DFT results

Co in P6<sub>3</sub>/mmc, no. 194, phosphorus interstitial, FM, lowest-energy site, P coordinated by 8 Co, relative to P2 gas by PBEsol on rescaled RPBE geometries (remark: not checked against measurements) → solution energy without ZPE correction 0.82 eV, dissolution energy with RPBE zero-point correction 0.87 eV